* tetragonal BaZrO₂Se [P4/mmm, No. 123], pressurized to 2.5 GPa: WC theoretical band gap 1.56 eV